aqueous [Hf(OH)6]²⁻ (octahedral, singlet) was studied in B3LYP-D4/C-PCM with no outer waters, where its shortest bond distance r(Hf–OH) equals 2.108 Å and its longest Hf–OH bond length equals 2.126 Å.
Within B3LYP-D4/C-PCM with no outer waters, the [Hf(OH)4(H2O)2] species in an aqueous medium (geometry: distorted octahedral, multiplicity: 1) is found to have a shortest bond distance r(Hf–OH) of 2.021 Å, a longest Hf–OH bond length of 2.040 Å, a minimum Hf–O(H2O) bond distance of 2.356 Å and a greatest hafnium–oxygen bond length to an aqua ligand of 2.368 Å.